[transition-state theory on r²SCAN+rVV10] bare W(110), reaction C2H3O2* + H2O → AcOH + OH* at a full inhibitor layer of acetic acid (bound by AcOH → C2H3O2* + ½ H2; 7.4 per nm²), 1.48 nm² cell, gas at 10 Pa (remark: this method missed its lab check on layers' densities and losses; a higher saddle may lie on the way; an unconfirmed saddle; an upper limit; the loss may only thin the layer): log10(r_net / s⁻¹) per site at 150 °C, competing reactions neglected = -24.5, log10(r_net / s⁻¹) per site at 250 °C, competing reactions neglected = -19.8, log10(r_net / s⁻¹) per site at 350 °C, competing reactions neglected = -16.6, log10(r_net / s⁻¹) per site at 450 °C, competing reactions neglected = -14.3